* (110)-oriented HfAu5Zn4 surface (space group P4/mmm), 4.4 Å film: HSE06 work function Φ 4.24 eV
* LaPd4Sn2 (space group I4/mcm), (101) surface, 14.6 Å film: HSE06 work function Φ 4.03 eV
* As2Se3, Si substituting for As (6-fold site) in a sheet, 6.25% Si: PBEsol+D3(BJ) (remark: doubtful) work function Φ 4.50 eV
* (010)-oriented Ca3Al2Si2 surface (space group Immm), 6.7 Å film: r2SCAN work function Φ 3.49 eV